Simulation summary

## La2Ir2Al3 [No. 12]
r²SCAN results
energy of formation: -0.86 eV per atom

## Y5Ge2O12 [No. 12]
r²SCAN results
mean Bader basin volume (Y): 12.4 Å³
mean Bader basin volume (Ge): 6.1 Å³
mean Bader basin volume (O): 13.9 Å³